Computed values

Calculations on ZnTe, doped with 10^18.15 cm⁻³ P, grown at 750 °C with anion share 0.42 with our DFT code (r2SCAN) yield a log₁₀ of the hole density in cm⁻³ of 18.05, an acceptor energy level of 0.0447 eV and a dopant supersaturation of -0.729 eV.
With VASP (PBEsol), we obtain for a crystal of WSe2 with niobium doping of 10^20.5 per cm³, thermally annealed at 475 °C following 1100 °C growth at anion share 0.8 under hydrogen at 10^−1.5 bar a log₁₀ of the hole density in cm⁻³ of 20.50, an acceptor energy level of 0.0789 eV, a log₁₀(solubility/cm⁻³) of 21.17 and a dopant supersaturation of -0.451 eV.
With HSE06 defect energies in mass action, we obtain for the 4H polytype of SiC containing 10^17.7 Al dopant atoms/cm³ after 1550 °C growth in a 10^−1 bar hydrogen ambient with anion share 1 followed by annealing at 1200 °C (remark: hydrogen from H2 or its compound with the anion, whichever gives it the lower chemical potential) a log₁₀ of the hole density in cm⁻³ of 16.84, a log₁₀(solubility/cm⁻³) of 19.38 and a dopant supersaturation of -1.15 eV.
Calculations on 4H-SiC, doped with 10^20.23 cm⁻³ Al, grown at 2200 °C with anion share 1 with VASP (PBEsol with hybrid band edges) yield a log₁₀ of the hole density in cm⁻³ of 17.87, a common logarithm of the compensating charge per cubic centimetre of 17.94 and a dopant supersaturation of -0.101 eV.
Calculations on a solid solution of 40 mol% GaAs in AlAs, Be-doped at a level of 10^19.3 cm⁻³, grown under hydrogen (10^−1 bar, 600 °C, anion share 0.5) and thermally annealed at 450 °C with our DFT code (r2SCAN) yield a log₁₀ of the hole density in cm⁻³ of 19.30 and a dopant supersaturation of -0.0523 eV.
With our DFT code (r2SCAN), we obtain for SnS doped to 10^20.1 cm⁻³ with sodium and grown at 400 °C with the anion chemical potential a fraction 0.9 of the way from the anion-poor to the anion-rich limit a log₁₀ of the hole density in cm⁻³ of 20.11, an acceptor energy level of 0.00141 eV and a dopant supersaturation of -0.0902 eV.
With our DFT code (r2SCAN), we obtain for a cubic BN crystal with 10^18.82 beryllium atoms per cubic centimeter, grown at 1100 °C and anion share 0.3 in a hydrogen ambient of 10^−1 bar and subsequently heat-treated at 700 °C (remark: hydrogen from H2 or its compound with the anion, whichever gives it the lower chemical potential) a log₁₀ of the hole density in cm⁻³ of 18.13, a common logarithm of the compensating charge per cubic centimetre of 14.89 and a dopant supersaturation of 0.803 eV.
Calculations on 1200 °C-grown Si with 10^20.5/cm³ Ga doping with HSE (25% exact exchange in Si, 33% in Ge) defect energies with mass action yield a log₁₀ of the hole density in cm⁻³ of 20.50 and a dopant supersaturation of 0.277 eV.
Calculations on WS2, doped with 10^20.7 cm⁻³ Nb, grown at 700 °C with anion share 0.7 with VASP (PBEsol) yield a log₁₀ of the hole density in cm⁻³ of 20.70, a log₁₀(solubility/cm⁻³) of 20.61 and a dopant supersaturation of 0.0595 eV.
With VASP (PBEsol with hybrid band edges), we obtain for a crystal of CuI with zinc doping of 10^15 per cm³, thermally annealed at 200 °C following 280 °C growth at anion share 1 under hydrogen at 10^−3 bar (remark: hydrogen from H2 or its compound with the anion, whichever gives it the lower chemical potential) a log₁₀ of the hole density in cm⁻³ of 19.28 and a common logarithm of the compensating charge per cubic centimetre of 17.17.
With VASP (PBEsol with hybrid band edges), we obtain for WS2 with 25% MoS2, doped with 10^20.5 cm⁻³ Nb, grown at 1025 °C with anion share 0.92 a log₁₀ of the hole density in cm⁻³ of 20.50, an acceptor energy level of 0.184 eV and a dopant supersaturation of -0.00900 eV.
Calculations on ZnSe, doped with 10^18 cm⁻³ N, grown at 600 °C with anion share 0 and 10^0 bar of hydrogen, annealed at 600 °C with VASP (PBEsol) yield a log₁₀ of the hole density in cm⁻³ of 17.76, an acceptor energy level of 0.0820 eV and a dopant supersaturation of -0.211 eV.
With VASP (PBEsol with hybrid band edges), we obtain for SnSe, doped with 10^19.6 cm⁻³ Na, grown at 495 °C with anion share 1 a log₁₀ of the hole density in cm⁻³ of 19.61, a common logarithm of the compensating charge per cubic centimetre of 14.83 and a dopant supersaturation of -0.156 eV.
With VASP (PBEsol), we obtain for GaP doped to 10^18.5 cm⁻³ with magnesium and grown at 800 °C in 10^0 bar of hydrogen with the anion chemical potential a fraction 1 of the way from the anion-poor to the anion-rich limit a log₁₀ of the hole density in cm⁻³ of 18.41, an acceptor energy level of 0.0392 eV, a log₁₀(solubility/cm⁻³) of 17.59 and a dopant supersaturation of 0.305 eV.
With VASP (PBEsol), we obtain for GaAs doped to 10^20.18 cm⁻³ with beryllium and grown at 900 °C with the anion chemical potential a fraction 0.6 of the way from the anion-poor to the anion-rich limit a log₁₀ of the hole density in cm⁻³ of 20.18, an acceptor energy level of 0.0202 eV and a dopant supersaturation of -0.441 eV.
Calculations on GaAs with 10% GaP, doped with 10^18.3 cm⁻³ Be, grown at 800 °C with anion share 0.9 with VASP (PBEsol with hybrid band edges) yield a log₁₀ of the hole density in cm⁻³ of 18.28, a common logarithm of the compensating charge per cubic centimetre of 16.94, a log₁₀(solubility/cm⁻³) of 19.82 and a dopant supersaturation of -0.639 eV.
Calculations on MoTe2–MoSe2 mixed crystal with 15% MoSe2 and Nb impurities at a density of 10^19.4 cm⁻³ (growth conditions: 675 °C, anion share 0.1) with HSE06 defect energies in mass action yield a log₁₀ of the hole density in cm⁻³ of 18.78 and a dopant supersaturation of -0.542 eV.
With VASP (PBEsol with hybrid band edges), we obtain for aluminum-doped germanium with a dopant concentration of 10^19.75 cm⁻³, grown at 675 °C under a hydrogen partial pressure of 10^−1.5 bar and subsequently annealed at 675 °C a log₁₀ of the hole density in cm⁻³ of 19.75, a log₁₀(solubility/cm⁻³) of 20.20 and a dopant supersaturation of -0.222 eV.
With VASP (PBEsol with hybrid band edges), we obtain for WS2 with 30% MoS2, doped with 10^20.6 cm⁻³ Ta, grown at 1100 °C with anion share 0.7 a log₁₀ of the hole density in cm⁻³ of 20.60 and a dopant supersaturation of 0.0160 eV.
With VASP (PBEsol), we obtain for BAs doped to 10^19.05 cm⁻³ with beryllium and grown at 900 °C in 10^0 bar of hydrogen with the anion chemical potential a fraction 1 of the way from the anion-poor to the anion-rich limit a log₁₀ of the hole density in cm⁻³ of 19.05, an acceptor energy level of 0.0454 eV, a log₁₀(solubility/cm⁻³) of 19.87 and a dopant supersaturation of -0.366 eV.
Calculations on GaP, doped with 10^18.8 cm⁻³ Be, grown at 900 °C with anion share 0 with VASP (PBEsol) yield a log₁₀ of the hole density in cm⁻³ of 18.80, an acceptor energy level of 0.0392 eV, a log₁₀(solubility/cm⁻³) of 19.99 and a dopant supersaturation of -0.555 eV.
With our DFT code (r2SCAN), we obtain for ZnTe doped to 10^18.35 cm⁻³ with arsenic and grown at 950 °C with the anion chemical potential a fraction 0.25 of the way from the anion-poor to the anion-rich limit a log₁₀ of the hole density in cm⁻³ of 18.30, a common logarithm of the compensating charge per cubic centimetre of 12.51, a log₁₀(solubility/cm⁻³) of 20.41 and a dopant supersaturation of -1.04 eV.
Calculations on GaAs doped to 10^18.5 cm⁻³ with zinc and grown at 850 °C with the anion chemical potential a fraction 0.3 of the way from the anion-poor to the anion-rich limit with VASP (PBEsol) yield a log₁₀ of the hole density in cm⁻³ of 18.50, a common logarithm of the compensating charge per cubic centimetre of 12.99, a log₁₀(solubility/cm⁻³) of 20.49 and a dopant supersaturation of -0.846 eV.
Calculations on GaSb doped to 10^20.53 cm⁻³ with zinc and grown at 700 °C with the anion chemical potential a fraction 1 of the way from the anion-poor to the anion-rich limit with VASP (PBEsol with hybrid band edges) yield a log₁₀ of the hole density in cm⁻³ of 20.49, an acceptor energy level of 0.0107 eV and a dopant supersaturation of 0.00571 eV.
Calculations on diamond (C), doped with 10^19 cm⁻³ B, grown at 1100 °C with 10^−1 bar of hydrogen, annealed at 600 °C with VASP (PBEsol) (remark: hydrogen from H2 or its compound with the anion, whichever gives it the lower chemical potential) yield a log₁₀ of the hole density in cm⁻³ of 17.73, a log₁₀(solubility/cm⁻³) of 19.41 and a dopant supersaturation of -0.200 eV.
With VASP (PBEsol), we obtain for 4H-SiC:Al,Ge ([Al] = 10^20.4 cm⁻³, [Ge] = 10^19.8 cm⁻³, growth temperature 2200 °C, anion share 0.9) a log₁₀ of the hole density in cm⁻³ of 20.40 and a dopant supersaturation of -0.286 eV.
Calculations on 425 °C-grown Si with 10^19.45/cm³ B doping with VASP (PBEsol with hybrid band edges) yield a log₁₀ of the hole density in cm⁻³ of 19.45, an acceptor energy level of 0.0274 eV and a dopant supersaturation of 0.567 eV.
With VASP (PBEsol with hybrid band edges), we obtain for 4H-SiC:Al,Sn ([Al] = 10^17.55 cm⁻³, [Sn] = 10^16.2 cm⁻³, growth temperature 1500 °C, anion share 0.8) a log₁₀ of the hole density in cm⁻³ of 15.59, a common logarithm of the compensating charge per cubic centimetre of 12.58 and a dopant supersaturation of 0.238 eV.
With VASP (PBEsol with hybrid band edges), we obtain for 4H-SiC, doped with 10^20.6 cm⁻³ Ga, grown at 1525 °C with anion share 0.8 a log₁₀ of the hole density in cm⁻³ of 15.52 and a dopant supersaturation of 1.47 eV.
Calculations on a solid solution of 35 mol% AlAs in GaAs, Zn-doped at a level of 10^18.4 cm⁻³, grown under hydrogen (10^−1 bar, 675 °C, anion share 0.6) and thermally annealed at 400 °C with our DFT code (r2SCAN) yield a log₁₀ of the hole density in cm⁻³ of 18.20, an acceptor energy level of 0.0438 eV and a dopant supersaturation of -0.732 eV.
With VASP (PBEsol), we obtain for GaSe doped to 10^17.5 cm⁻³ with zinc and grown at 900 °C with the anion chemical potential a fraction 1 of the way from the anion-poor to the anion-rich limit a log₁₀ of the hole density in cm⁻³ of 17.15 and a dopant supersaturation of -0.290 eV.
Calculations on MgTe with 40% ZnTe, doped with 10^20.6 cm⁻³ Li, grown at 1000 °C with anion share 1 with VASP (PBEsol) yield a log₁₀ of the hole density in cm⁻³ of 19.95, a log₁₀(solubility/cm⁻³) of 21.32 and a dopant supersaturation of -0.110 eV.